interstitially incorporated O close to where an amorphous Al2O3 film meets bixbyite-phase In2O3(001), 0.0 Å into the amorphous Al2O3 from interface 2, bonded to 1 Al + 1 In + 1 O at charge +2, bonded to 4 In at charge -2; TASK (remark: one site in one model; a metastable level in HSE06; the glass itself may hold the carrier; the same calculation in HSE06 missed its lab check); ε(+1/0) − E_VBM of bixbyite In2O3: 0.72 eV